First-principles data

compound, symmetry, case, method, remark, result
K3F2Br, Immm, "(100) surface, 12.8 Å film", DFT-HSE06, -, calculated energy band gap 4.76 eV
SrRuP, P4/nmm, "neutral phosphorus vacancy, 24-atom cell, from the pure elements", MACE-MPA-0 (machine-learned potential), -, formation enthalpy 4.14 eV
SrCuO2, Cmcm, "In substituting for Sr, 1 in 8", HSE03, -, electronic density of states near the Fermi level (within about 0.4 eV) 0.162 states/eV per atom
(100) CsCaBr3 surface, Cmcm, 6.4 Å film, vdW-DF3-opt1, -, calculated smallest valence-to-conduction band gap at the same k-point 3.045 eV
V2Ru3Zn, P4/mmm, "gold replacing ruthenium (next to 6 Ru and 8 V), 1 in 12", optPBE-vdW, -, electronic density of states near the Fermi level (within about 0.4 eV) 0.702 states/eV per atom
Hf2CoCu3Al2, P3m1, "Ni substituting for Cu (next to 3 Al, 3 Co, 1 Cu and 4 Hf), 1 in 12", SOGGA11, -, energy of substitution -0.75 eV
(100) BaAg2Bi2 surface, P4/nmm, 9.9 Å film, DFT-HSE06, -, work function 3.92 eV
(010) Cu2TeSe3 surface, Cc, 5.7 Å film, WC, doubtful: it includes the strain energy of another functional's geometry, surface energy σ 0.26 J/m^2